[r2SCAN + spin-orbit coupling] Ag2HgSiSeS3 (space group Cm), holes (remark: The undoped crystal's own electrons and holes change the coefficient by 10 μV/K or more up to 10¹⁸ per cm³ at 600 K and up to 10¹⁹ at 900 K, and the second set's often at heavier doping and lower temperature too. Those values, of which some even have their sign reversed, hang on the gap, and on giving electrons and holes the same relaxation time. r2SCAN usually makes a gap too narrow. HSE06 gives these bands a gap of 1.33 eV): Seebeck coefficient α for a doping density of 1e+18/cm³ at room temperature = 579 μV K⁻¹, Seebeck coefficient α for a doping density of 1e+19/cm³ at room temperature = 382 μV K⁻¹, Seebeck coefficient α for a doping density of 1e+20/cm³ at room temperature = 191 μV K⁻¹, Seebeck coefficient α for a doping density of 1e+21/cm³ at room temperature = 50 μV K⁻¹
[HSE06 + spin-orbit coupling] MgSnAsP (space group I2_12_12_1): undoped thermopower S at 900 K with relaxation time inversely proportional to the DOS = -939 μV K⁻¹
[r2SCAN + spin-orbit coupling] Bi4GeS7 (space group Cm), electrons (remark: The undoped crystal's own electrons and holes change the coefficient by 10 μV/K or more up to 10¹⁹ per cm³ at 600 K and up to 10¹⁹ at 900 K, and the second set's often at heavier doping and lower temperature too. Those values hang on the gap, and on giving electrons and holes the same relaxation time. r2SCAN usually makes a gap too narrow. HSE06 gives these bands a gap of 0.56 eV): maximum power factor divided by relaxation time at room temperature = 2.5 ×10¹⁰ W/(m K² s), maximum power factor divided by relaxation time at 600 K = 6.4 ×10¹⁰ W/(m K² s), maximum power factor divided by relaxation time at 900 K = 14 ×10¹⁰ W/(m K² s)
[r2SCAN+U] Sm3FeO6 (space group Cmc2_1): mean atomic volume = 14.3 Å³/atom
[r2SCAN+U] SrV2(P2O7)2 (space group P-1), at 300 K: cubic anharmonicity of the forces at classical thermal amplitudes as a percentage of the harmonic term = 13, four-phonon share of heat-carrying phonon scattering in per cent = 15, wave-like tunneling share of κL in percent = 15
[r2SCAN+rVV10] MnS2 (space group P-3m1): average frequency weighted by the Mn partial VDOS = 225 cm⁻¹, average frequency weighted by the S partial VDOS = 262 cm⁻¹
[r2SCAN] A-type Eu2O3 (remark: may be too low, without LO-TO splitting): max. phonon frequency = 528 cm⁻¹
[HSE06 + spin-orbit coupling] Ag2MgSiSe3S (space group Cm), electrons: maximum power factor divided by relaxation time at room temperature = 1.8 ×10¹⁰ W/(m K² s), maximum power factor divided by relaxation time at 600 K = 4.9 ×10¹⁰ W/(m K² s), maximum power factor divided by relaxation time at 900 K = 8.7 ×10¹⁰ W/(m K² s)
[HSE06 + spin-orbit coupling] BiRhS (space group P2_13), electrons: Seebeck coefficient α for a doping density of 1e+18/cm³ at 900 K = 139 μV K⁻¹, Seebeck coefficient α for a doping density of 1e+19/cm³ at 900 K = -335 μV K⁻¹, Seebeck coefficient α for a doping density of 1e+20/cm³ at 900 K = -382 μV K⁻¹, Seebeck coefficient α for a doping density of 1e+21/cm³ at 900 K = -192 μV K⁻¹
[r2SCAN + spin-orbit coupling] Cu2MgSnTe4 (space group I-4), holes (remark: The undoped crystal's own electrons and holes change the coefficient by 10 μV/K or more up to 10¹⁹ per cm³ at 300 K, up to 10²⁰ at 600 K and up to 10²⁰ at 900 K, and the second set's often at heavier doping and lower temperature too. Those values, of which some even have their sign reversed, hang on the gap, and on giving electrons and holes the same relaxation time. r2SCAN usually makes a gap too narrow. HSE06 gives these bands a gap of 0.54 eV): Seebeck coefficient α for a doping density of 1e+18/cm³ at 900 K = -38 μV K⁻¹, Seebeck coefficient α for a doping density of 1e+19/cm³ at 900 K = -16 μV K⁻¹, Seebeck coefficient α for a doping density of 1e+20/cm³ at 900 K = 140 μV K⁻¹, Seebeck coefficient α for a doping density of 1e+21/cm³ at 900 K = 105 μV K⁻¹
[r2SCAN] CaLaPd (space group I4mm): mean atomic volume = 29.8 Å³/atom
[r2SCAN] CuPtPS2 (space group Cmc21): rms displacement of P along the a axis at 298 K = 0.063 Å, b-axis RMS displacement of P at 298 K = 0.065 Å, rms displacement of P along c at 298 K = 0.062 Å, rms displacement of S along the a axis at 298 K = 0.075 Å, b-axis RMS displacement of S at 298 K = 0.069 Å, rms displacement of S along c at 298 K = 0.073 Å